We ran r²SCAN on the H–Sr complex (H_i–Sr_Zr) in baddeleyite (ZrO2) (charge -1, C1 symmetry, local vibrational mode: the highest of 2, mainly a stretch of O-H) (remark: the structure may be metastable in r2SCAN; rough, as the stretch pulls hard on its neighbours) and found that its harm. freq. is 3442 cm^-1, its harmonic LVM frequency ω after D-for-H substitution at the defect is 2503 cm^-1 and its harmonic vibrational frequency with ¹⁸O substituted for ¹⁶O at an O site 0.98 Å from the defect H atom is 3431 cm^-1.
When the band of the rock of NH2 bonded to Si (4 modes per cell) on Si(100)-(2×1), with one NH2 and one H on each dimer, and every NH2 on the same side of the row (1.2 nm² cell) is calculated with GGA-PBEsol, the intensity-weighted average harmonic wavenumber is 837 cm^-1.
We ran ωB97X-D3(BJ) on gaseous GeH(OH)⁺ (doublet, cation of: hydrido(hydroxo)germanium) and found that its ω_1 (harmonic, 6 modes in ascending order) is 505 cm^-1, its ω_2 (harmonic, 6 modes in ascending order) is 565 cm^-1, its ω_3 (harmonic, 6 modes in ascending order) is 780 cm^-1, its ω_4 (harmonic, 6 modes in ascending order) is 854 cm^-1, its ω_5 (harmonic, 6 modes in ascending order) is 1910 cm^-1 and its ω_6 (harmonic, 6 modes in ascending order) is 3802 cm^-1.
When the O–C complex (O_i–C_Al) in corundum (Al2O3) (charge +2, C1 symmetry, local vibrational mode: the 4th highest of 5) is calculated with r²SCAN (remark: its lab check passed, but had no case like this), the harm. freq. is 979 cm^-1, the harmonic LVM frequency (defect carbon as ¹³C instead of ¹²C) is 971 cm^-1, the harmonic vibrational frequency with ¹⁸O substituted for ¹⁶O at the defect O atom is 958 cm^-1 and the harmonic vibrational frequency with one ¹⁶O atom 1.43 Å from the defect's O replaced by ¹⁸O is 967 cm^-1.
We ran r²SCAN on the H–Ti complex (H_i–Ti_Si) in beta-Si3N4 (charge -2, Cs symmetry, local vibrational mode: the 3rd highest of 7) and found that its harm. freq. is 1448 cm^-1, its ω_harm (84-site cell, 1 k-point) is 1449 cm^-1 and its harmonic wavenumber after ¹⁴N → ¹⁵N isotope substitution at an N site 2.12 Å from the defect H atom is 1447 cm^-1.
We ran r2SCAN+rVV10 on the band of the Ge-H stretch of GeH bonded to three Ge (12 modes per cell) on Ge(110), with one H on each top Ge atom (1.4 nm² cell) and found that its intensity-weighted average harmonic wavenumber is 2065 cm^-1, its anharmonic frequency (Morse estimate) is 1985 cm^-1 and its harmonic frequency of the deuterated isotopologue (D replacing H) is 1471 cm^-1.
When a Si self-interstitial in low quartz (SiO2) (charge +2, C1 symmetry, local vibrational mode: the 3rd highest of 3 found about its light atoms, mostly of atoms other than the defect's Si, in a phonon gap) is calculated with r²SCAN (remark: its lab check passed, but had no case like this; further local modes may be missing), the harm. freq. is 928 cm^-1 and the harmonic vibrational frequency with ¹⁸O substituted for ¹⁶O at an O site 2.00 Å from the defect Si atom is 898 cm^-1.
When gaseous AlH2F⁺ (doublet, cation of: fluorodihydridoaluminium) is calculated with ωB97X-D3(BJ), the ω_1 (harmonic, 6 modes in ascending order) is 203 cm^-1, the ω_2 (harmonic, 6 modes in ascending order) is 395 cm^-1, the ω_3 (harmonic, 6 modes in ascending order) is 447 cm^-1, the ω_4 (harmonic, 6 modes in ascending order) is 765 cm^-1, the ω_5 (harmonic, 6 modes in ascending order) is 947 cm^-1 and the ω_6 (harmonic, 6 modes in ascending order) is 2060 cm^-1.
When the band of the O-H stretch of hydrogen-bonded OH bonded to two Hf (one mode per cell) at the reacting site after the step O-H* + HfCl4 → O-HfCl3* + HCl on hydroxylated m-HfO2(-111) (2.3 terminal OH and 2.3 μ-OH per nm²) (1.3 nm² supercell) is calculated with rev-vdW-DF2 (remark: such values missed their lab check in r2SCAN+rVV10; the product may have lower forms), the harm. freq. is 2891 cm^-1.
We ran HSE06 at r2SCAN's lattice on the H–Be complex (H_i–Be_C) in cubic diamond (C) (charge -1, Cs symmetry, local vibrational mode: the 2nd highest of 3) and found that its harm. freq. is 2094 cm^-1.
We ran rev-vdW-DF2 on the band of the bend of NH bonded to three Al (12 modes per cell) on AlN(10-10), with one F on each top Al and one H on each top N (0.9 nm² supercell) and found that its intensity-weighted average harmonic wavenumber is 924 cm^-1.
We ran ωB97X-D3(BJ) on gaseous MgClI (name: chloroiodomagnesium) and found that its ω_1 (harmonic, 4 modes in ascending order) is 97 cm^-1, its ω_2 (harmonic, 4 modes in ascending order) is 97 cm^-1, its ω_3 (harmonic, 4 modes in ascending order) is 230 cm^-1 and its ω_4 (harmonic, 4 modes in ascending order) is 576 cm^-1.